{"compound": "rhombohedral Sc3B4", "space_group": "R-3m, no. 166", "method": "r²SCAN", "lowest Drude plasma frequency in any crystal direction [eV]": 3.30, "largest principal plasma frequency [eV]": 4.65, "√⟨v_F²⟩ [10⁵ m/s]": 3.98, "resistivity–mean free path product [10⁻¹⁶ Ω m²]": 11.7, "(ρλ)_min (best transport axis) [10⁻¹⁶ Ω m²]": 9.6, "resistivity–mean free path product along the least favorable axis [10⁻¹⁶ Ω m²]": 21.1}
{"compound": "hexagonal Ru3Sc3SiAs2", "space_group": "P-62m, no. 189", "method": "r²SCAN", "lowest Drude plasma frequency in any crystal direction [eV]": 1.06, "largest principal plasma frequency [eV]": 6.29, "√⟨v_F²⟩ [10⁵ m/s]": 5.83, "resistivity–mean free path product [10⁻¹⁶ Ω m²]": 21.5, "(ρλ)_min (best transport axis) [10⁻¹⁶ Ω m²]": 7.8, "resistivity–mean free path product along the least favorable axis [10⁻¹⁶ Ω m²]": 173.5}
{"compound": "tetragonal Ni3LaSrAs3O", "space_group": "P4/nmm, no. 129", "method": "PBEsol", "lowest Drude plasma frequency in any crystal direction [eV]": 0.37, "largest principal plasma frequency [eV]": 4.24, "√⟨v_F²⟩ [10⁵ m/s]": 4.17, "resistivity–mean free path product [10⁻¹⁶ Ω m²]": 17.8, "(ρλ)_min (best transport axis) [10⁻¹⁶ Ω m²]": 11.9, "spin polarization of the current (negative for minority spin) [%]": 0.0}
{"compound": "monoclinic CdAu2Rb2", "space_group": "C2/c, no. 15", "method": "r²SCAN", "lowest Drude plasma frequency in any crystal direction [eV]": 2.52, "largest principal plasma frequency [eV]": 4.35, "√⟨v_F²⟩ [10⁵ m/s]": 6.02, "resistivity–mean free path product [10⁻¹⁶ Ω m²]": 29.3, "(ρλ)_min (best transport axis) [10⁻¹⁶ Ω m²]": 18.3, "resistivity–mean free path product along the least favorable axis [10⁻¹⁶ Ω m²]": 45.4}
{"compound": "tetragonal Cu2KS2", "space_group": "I4/mmm, no. 139", "method": "r²SCAN", "lowest Drude plasma frequency in any crystal direction [eV]": 1.35, "largest principal plasma frequency [eV]": 2.99, "√⟨v_F²⟩ [10⁵ m/s]": 2.84, "resistivity–mean free path product [10⁻¹⁶ Ω m²]": 21.9, "(ρλ)_min (best transport axis) [10⁻¹⁶ Ω m²]": 16.1, "resistivity–mean free path product along the least favorable axis [10⁻¹⁶ Ω m²]": 78.1}
{"compound": "orthorhombic GaSr4Ge3", "space_group": "Pmm2, no. 25", "method": "r²SCAN", "lowest Drude plasma frequency in any crystal direction [eV]": 0.49, "largest principal plasma frequency [eV]": 2.95, "√⟨v_F²⟩ [10⁵ m/s]": 4.62, "resistivity–mean free path product [10⁻¹⁶ Ω m²]": 49.7, "(ρλ)_min (best transport axis) [10⁻¹⁶ Ω m²]": 28.4, "resistivity–mean free path product along the least favorable axis [10⁻¹⁶ Ω m²]": 795.9}
{"compound": "hexagonal CdBa4Ge6", "space_group": "P-6m2, no. 187", "method": "PBE", "lowest Drude plasma frequency in any crystal direction [eV]": 1.46, "largest principal plasma frequency [eV]": 2.49, "√⟨v_F²⟩ [10⁵ m/s]": 2.88, "resistivity–mean free path product [10⁻¹⁶ Ω m²]": 45.6, "(ρλ)_min (best transport axis) [10⁻¹⁶ Ω m²]": 27.1, "resistivity–mean free path product along the least favorable axis [10⁻¹⁶ Ω m²]": 69.2}
{"compound": "hexagonal NbBiS2", "space_group": "P63/mmc, no. 194", "method": "r²SCAN", "lowest Drude plasma frequency in any crystal direction [eV]": 1.53, "largest principal plasma frequency [eV]": 6.17, "√⟨v_F²⟩ [10⁵ m/s]": 11.95, "resistivity–mean free path product [10⁻¹⁶ Ω m²]": 23.4, "(ρλ)_min (best transport axis) [10⁻¹⁶ Ω m²]": 16.6, "resistivity–mean free path product along the least favorable axis [10⁻¹⁶ Ω m²]": 138.2}
{"compound": "cubic RhFe2Ge", "space_group": "F-43m, no. 216", "method": "PBE", "lowest Drude plasma frequency in any crystal direction [eV]": 4.36, "largest principal plasma frequency [eV]": 4.36, "√⟨v_F²⟩ [10⁵ m/s]": 4.86, "resistivity–mean free path product [10⁻¹⁶ Ω m²]": 13.9, "(ρλ)_min (best transport axis) [10⁻¹⁶ Ω m²]": 13.9, "resistivity–mean free path product along the least favorable axis [10⁻¹⁶ Ω m²]": 13.9}
{"compound": "rhombohedral HgPd3CsS2", "space_group": "R-3m, no. 166", "method": "r²SCAN", "lowest Drude plasma frequency in any crystal direction [eV]": 0.17, "largest principal plasma frequency [eV]": 4.46, "√⟨v_F²⟩ [10⁵ m/s]": 6.85, "resistivity–mean free path product [10⁻¹⁶ Ω m²]": 25.4, "(ρλ)_min (best transport axis) [10⁻¹⁶ Ω m²]": 16.9, "spin polarization of the current (negative for minority spin) [%]": 0.0}
{"compound": "tetragonal Fe2Mn2N", "space_group": "P4/mmm, no. 123", "method": "PBE", "lowest Drude plasma frequency in any crystal direction [eV]": 2.32, "largest principal plasma frequency [eV]": 2.90, "√⟨v_F²⟩ [10⁵ m/s]": 2.13, "resistivity–mean free path product [10⁻¹⁶ Ω m²]": 15.4, "(ρλ)_min (best transport axis) [10⁻¹⁶ Ω m²]": 14.0, "resistivity–mean free path product along the least favorable axis [10⁻¹⁶ Ω m²]": 19.2}
{"compound": "rhombohedral Mo6LiS8", "space_group": "R-3, no. 148", "method": "r²SCAN", "lowest Drude plasma frequency in any crystal direction [eV]": 1.69, "largest principal plasma frequency [eV]": 2.01, "√⟨v_F²⟩ [10⁵ m/s]": 2.15, "resistivity–mean free path product [10⁻¹⁶ Ω m²]": 33.7, "(ρλ)_min (best transport axis) [10⁻¹⁶ Ω m²]": 28.0, "resistivity–mean free path product along the least favorable axis [10⁻¹⁶ Ω m²]": 37.5}